According to r²SCAN, a ZrCu2Te3(0 0 1) slab (C2/m) (film thickness 21.4 Å) has an average distance from each atom to its closest neighbor of 2.606 angstrom, a distance between the top and bottom atomic planes of the slab of 19.98 angstrom and a separation of the closest pair of atoms of 2.545 angstrom. At the r²SCAN+D3(BJ) level, an isolated sheet of PoHgSe2 (C2/m) (2 monolayers) shows a calculated VBM–CBM gap of 0.9 eV.